Q: What does r2SCAN+rVV10 give for the reaction 1/2 Br2(g) → Br(surface) on Br adsorbed on clean W(110), coverage 4.7 nm⁻² (0.85 nm² cell) (remark: this method missed its lab check)?
A: The mean reaction energy (from zero up to this coverage) is -2.88 eV and the mean reaction energy (from 3.5 per nm² up to this coverage) is -2.84 eV.

Task: estimate the HSE06-D3(BJ)//r2SCAN+rVV10 with a ωB97M-V cluster correction result for the reaction Zn-O-H* + TiCl4 → Zn-O-TiCl3* + HCl (next cycle's ligand exchange; following O-H* + ZnMe2 → O-ZnMe* + CH4 and then O-ZnMe* + H2O → O-Zn(OH)* + CH4; the grafted Zn is bonded to one O and one OH of the surface) on α-cristobalite SiO2(101) with a single-silanol density of 4.9 nm⁻² (1.63 nm² cell) (remark: not checked against measurements; other bonds change too).
Answer: reaction energy (from the separated reactants to the separated products) -0.68 eV, reaction energy (from the separated reactants to the adsorbed products, before desorption) -0.95 eV and desorption energy of the gaseous product 0.27 eV

Task: estimate the r2SCAN on r2SCAN+rVV10 geometries result for a surface O atom (bonded to 3 Zr, and to Mo of the adsorbate; 0.7 Å below the adsorbate-free surface's top heavy atom) beside intact adsorbed MoOCl4 on hydroxylated monoclinic ZrO2(-111), with 4.5 bridging OH per nm² (coverage 0.75 per nm²) (remark: a bond of the surface opens).
Answer: Bader charge of O (ground state) -1.24 e and Bader charge of O (with the core hole, counting its charge) -0.81 e

Q: What does B3LYP-D4/C-PCM give for TS2 (aqueous Ge–Si cleavage by NH2O⁻, GeH(SiH3)(OH)-SiH3 cluster model of SiGe) (3 further explicit waters, etchant at 1 mol/L, direct path with no adduct; at this point: H transfer)?
A: The Ge-Si distance (bond to the leaving group) is 4.139 Å and the magnitude of the imaginary frequency is 1119 cm-1.

Task: estimate the PW6B95-D3(BJ)//ωB97X-D3(BJ) result for the gas-phase silylation MoCl4 + Si2Cl6 → Mo(SiCl3)Cl3 + SiCl4 (remark: not checked against measurements).
Answer: reaction enthalpy at 298 K -16.9 kJ/mol

Task: estimate the ωB97M-V/SMD//B3LYP-D4 with no outer waters and a literature proton hydration energy result for the reaction of [Mn(C6H6O7)(H2O)3] with H2O in water to give [Mn(C6H5O7)(H2O)4]⁻ and H⁺ (ligand, in any protonation state: citrate) (remark: this method missed its lab check; the method's mean absolute error on like measurements is 4.1 log units).
Answer: pKa at 25 °C 7.0 and standard Gibbs energy of reaction at 25 °C 39.9 kJ/mol

Q: What does HSE06 ΔSCF give for an O atom (bonded to 1 H at 0.99 Å, 1 Zn at 2.01 Å and 1 In at 2.10 Å; bonded to the added H; 5.0 Å into the amorphous InGaZn4O7 from the interface) at Hf on Zn's site with added H (charge +3; 3.5 Å into the amorphous InGaZn4O7 from the interface) in a stack of amorphous HfO2 on amorphous InGaZn4O7 (remark: atoms' shifts narrowly missed their lab check; one small model of the interface; includes a wider rearrangement of the stack)?
A: The core-level O 1s binding-energy shift (relative to the same atom without the defect) is 1.55 eV.

Q: What does ωB97M-V//r2SCAN+rVV10 give for SiHCl3 on 1 ML H-capped Si(110) (one H atop each top Si) (coverage 0.80 per nm², intact) (remark: not checked against measurements)?
A: The adsorption energy (negative if bound) is -0.35 eV.

Q: What does HSE06-D3(BJ)//r2SCAN+rVV10 give for the reaction Sr* + CO(g) → Sr(CO)* at a top Sr atom (originally bonded to 7 F) on SrF2(111) facet (1.29 nm² cell) (remark: not checked against measurements)?
A: The reaction energy of the ligand's uptake is -0.24 eV.

Task: estimate the binary-encounter-Bethe (BEB) theory on Hartree-Fock orbitals with an ωB97M-V threshold result for gaseous NiBr2 (name: nickel dibromide) (remark: not checked against measurements).
Answer: total electron-impact ionization cross section at 12 eV 0.193 Å²

Q: What does r2SCAN-D4/SMD//B3LYP-D4 give for joint attack of aqueous HF and H3O⁺ on cluster-modeled low-k organosilicate (Si(CH3)2(OH)-OSiH3) with Si-O bond rupture (3 further explicit waters, etchant at 1 mol/L, its parts already together, direct path with no adduct) (remark: this method missed its lab check)?
A: The log10 of the Eyring rate per bond in s⁻¹ (25 °C, 1 mol/L of preassociated etchant) is -2.2.

Q: What does r2SCAN ΔSCF on r2SCAN+rVV10 geometries give for an F atom (bonded to 3 Co of the surface) of adsorbed atomic F on uncovered (0001) face of cobalt (coverage 1.19 per nm²) (remark: its lab check passed, but had no case like this)?
A: The core-level F 1s binding energy (from the Fermi level, calibrated to one measured line) is 683.77 eV.

Task: estimate the RPBE on r2SCAN geometries result for W interstitial in a-Cu50Zr50 (relaxed from the largest voids, mean over sites) (remark: not checked against measurements; a learned potential made the glass).
Answer: solution energy (against bulk W) 1.15 eV

Task: estimate the result of a collision-limit estimate on PBE0-D3(BJ) for the gas-phase reaction Cu(hfac)(NCMe) → Cu(hfac) + MeCN (NCMe: acetonitrile, hfac: hexafluoroacetylacetonato) (remark: not checked against measurements).
Answer: log10 of an upper bound on the high-pressure rate constant in s⁻¹ (200 °C) 1.6, log10 of an upper bound on the high-pressure rate constant in s⁻¹ (300 °C) 4.3 and log10 of an upper bound on the high-pressure rate constant in s⁻¹ (400 °C) 6.2

Task: estimate the r2SCAN+rVV10 result for Sb adatom on a free-standing GaS monolayer containing a single top-layer S vacancy (remark: not checked against measurements; may not be converged).
Answer: barrier to pass through the sheet from its deepest site 4.12 eV

Q: What does r2SCAN give for a Zn atom (bonded to 4 O; 3.19 Å from the defect) at an O vacancy (charge +2; the missing O was bonded to 1 Ga and 3 Zn; nearest metals Zn at 1.8 Å, Zn at 2.1 Å, Zn at 2.3 Å, Ga at 2.5 Å and Zn at 3.2 Å) in amorphous Ga-Zn oxide (Ga:Zn = 1:5) (remark: such values missed their lab check; a learned potential made the glass)?
A: The quadrupole coupling C_Q of ⁶⁷Zn is 35.7 MHz and the field-gradient asymmetry η is 0.66.